First-principles data

Task: estimate the r2SCAN with HSE06's shift result for amorphous Hf67Al21Ta12 oxide (remark: a learned potential made the glass).
Answer: calculated Tauc gap 5.10 eV and index of refraction (n) for 633 nm light 2.046